{"compound": "gaseous SiHBrI", "system": "name: bromoiodosilyl radical", "method": "ωB97M-V//ωB97X-D3(BJ)", "contribution of silicon 3p atomic orbitals to the molecular orbital holding the excess electron in the relaxed anion [%]": 38, "contribution of silicon 3s atomic orbitals to the molecular orbital holding the excess electron in the relaxed anion [%]": 22, "contribution of iodine 5p atomic orbitals to the molecular orbital holding the excess electron in the relaxed anion [%]": 19, "contribution of bromine 4p atomic orbitals to the molecular orbital holding the excess electron in the relaxed anion [%]": 12, "contribution of hydrogen 1s atomic orbitals to the molecular orbital holding the excess electron in the relaxed anion [%]": 6, "RMS radius of the excess-electron orbital in the relaxed anion [angstrom]": 2.1}
{"compound": "gaseous SiHFCl", "system": "name: chlorofluorosilyl radical", "method": "ωB97M-V//ωB97X-D3(BJ)", "contribution of silicon 3p atomic orbitals to the molecular orbital holding the excess electron in the relaxed anion [%]": 45, "contribution of silicon 3s atomic orbitals to the molecular orbital holding the excess electron in the relaxed anion [%]": 25, "contribution of chlorine 3p atomic orbitals to the molecular orbital holding the excess electron in the relaxed anion [%]": 11, "contribution of hydrogen 1s atomic orbitals to the molecular orbital holding the excess electron in the relaxed anion [%]": 10, "contribution of fluorine 2p atomic orbitals to the molecular orbital holding the excess electron in the relaxed anion [%]": 6, "RMS radius of the excess-electron orbital in the relaxed anion [angstrom]": 1.8}
{"compound": "gaseous SiEtF", "system": "name: ethylfluorosilicon", "method": "ωB97M-V//ωB97X-D3(BJ)", "contribution of silicon 3p atomic orbitals to the molecular orbital holding the excess electron in the relaxed anion [%]": 87, "contribution of fluorine 2p atomic orbitals to the molecular orbital holding the excess electron in the relaxed anion [%]": 4, "fraction of the excess-electron orbital not spanned by the occupied free-atom shells at the anion equilibrium geometry [%]": 4, "RMS radius of the excess-electron orbital in the relaxed anion [angstrom]": 2.3}
{"compound": "gaseous SiMe2Et", "system": "name: ethyldimethylsilicon", "method": "ωB97M-V//ωB97X-D3(BJ)", "contribution of silicon 3p atomic orbitals to the molecular orbital holding the excess electron in the relaxed anion [%]": 60, "contribution of silicon 3s atomic orbitals to the molecular orbital holding the excess electron in the relaxed anion [%]": 18, "contribution of hydrogen 1s atomic orbitals to the molecular orbital holding the excess electron in the relaxed anion [%]": 9, "contribution of carbon 2p atomic orbitals to the molecular orbital holding the excess electron in the relaxed anion [%]": 6, "fraction of the excess-electron orbital not spanned by the occupied free-atom shells at the anion equilibrium geometry [%]": 4, "RMS radius of the excess-electron orbital in the relaxed anion [angstrom]": 2.0}
{"compound": "gaseous SiH2(NsBu2)", "system": "name: (di-sec-butylamido)dihydridosilicon", "method": "ωB97M-V//ωB97X-D3(BJ)", "contribution of silicon 3p atomic orbitals to the molecular orbital holding the excess electron in the relaxed anion [%]": 68, "contribution of silicon 3s atomic orbitals to the molecular orbital holding the excess electron in the relaxed anion [%]": 18, "contribution of hydrogen 1s atomic orbitals to the molecular orbital holding the excess electron in the relaxed anion [%]": 7, "RMS radius of the excess-electron orbital in the relaxed anion [angstrom]": 1.8}
{"compound": "gaseous GeH3(SiH3)", "system": "name: (silyl)germane", "method": "ωB97M-V//ωB97X-D3(BJ)", "remark": "the ion is at best metastable", "contribution of silicon 3p atomic orbitals to the molecular orbital holding the excess electron in the relaxed anion [%]": 31, "contribution of hydrogen 1s atomic orbitals to the molecular orbital holding the excess electron in the relaxed anion [%]": 21, "contribution of germanium 4p atomic orbitals to the molecular orbital holding the excess electron in the relaxed anion [%]": 20, "contribution of germanium 4s atomic orbitals to the molecular orbital holding the excess electron in the relaxed anion [%]": 12, "contribution of silicon 3s atomic orbitals to the molecular orbital holding the excess electron in the relaxed anion [%]": 12, "fraction of the excess-electron orbital not spanned by the occupied free-atom shells at the anion equilibrium geometry [%]": 5}
{"compound": "gaseous Si(NHMe)", "system": "name: (methylamido)silicon", "method": "ωB97M-V//ωB97X-D3(BJ)", "remark": "a ground state's spin is unsure; the ion is at best metastable", "contribution of silicon 3p atomic orbitals to the molecular orbital holding the excess electron in the relaxed anion [%]": 84, "contribution of nitrogen 2p atomic orbitals to the molecular orbital holding the excess electron in the relaxed anion [%]": 9, "fraction of the excess-electron orbital not spanned by the occupied free-atom shells at the anion equilibrium geometry [%]": 6, "RMS radius of the excess-electron orbital in the relaxed anion [angstrom]": 2.4}
{"compound": "gaseous SiH(OSiH3)", "system": "name: hydrido(siloxo)silicon", "method": "ωB97M-V//ωB97X-D3(BJ)", "contribution of silicon 3p atomic orbitals to the molecular orbital holding the excess electron in the relaxed anion [%]": 92, "contribution of oxygen 2p atomic orbitals to the molecular orbital holding the excess electron in the relaxed anion [%]": 6, "RMS radius of the excess-electron orbital in the relaxed anion [angstrom]": 2.1}
{"compound": "gaseous SiCl(NMe2)2", "system": "name: chlorobis(dimethylamido)silicon", "method": "ωB97M-V//ωB97X-D3(BJ)", "contribution of silicon 3p atomic orbitals to the molecular orbital holding the excess electron in the relaxed anion [%]": 34, "contribution of nitrogen 2p atomic orbitals to the molecular orbital holding the excess electron in the relaxed anion [%]": 25, "contribution of silicon 3s atomic orbitals to the molecular orbital holding the excess electron in the relaxed anion [%]": 22, "contribution of chlorine 3p atomic orbitals to the molecular orbital holding the excess electron in the relaxed anion [%]": 7, "contribution of hydrogen 1s atomic orbitals to the molecular orbital holding the excess electron in the relaxed anion [%]": 5, "RMS radius of the excess-electron orbital in the relaxed anion [angstrom]": 2.0}
{"compound": "gaseous SiEtCl", "system": "name: chloro(ethyl)silicon", "method": "ωB97M-V//ωB97X-D3(BJ)", "contribution of silicon 3p atomic orbitals to the molecular orbital holding the excess electron in the relaxed anion [%]": 88, "contribution of chlorine 3p atomic orbitals to the molecular orbital holding the excess electron in the relaxed anion [%]": 6, "RMS radius of the excess-electron orbital in the relaxed anion [angstrom]": 2.1}
{"compound": "gaseous Si3H8", "system": "name: trisilane", "method": "ωB97M-V//ωB97X-D3(BJ)", "remark": "the ion is at best metastable", "contribution of silicon 3p atomic orbitals to the molecular orbital holding the excess electron in the relaxed anion [%]": 56, "contribution of silicon 3s atomic orbitals to the molecular orbital holding the excess electron in the relaxed anion [%]": 24, "contribution of hydrogen 1s atomic orbitals to the molecular orbital holding the excess electron in the relaxed anion [%]": 14, "fraction of the excess-electron orbital not spanned by the occupied free-atom shells at the anion equilibrium geometry [%]": 6, "RMS radius of the excess-electron orbital in the relaxed anion [angstrom]": 2.8}